Simulation summary

vdW-DF2 run on ordered In₀.₅Ga₀.₅Sb (space group P3m1) finished: V/N = 36.6 Å^3/atom
r2SCAN+D3(BJ) run on HfSn4S4Se6 (space group P3m1) finished: V/N = 24.8 Å^3/atom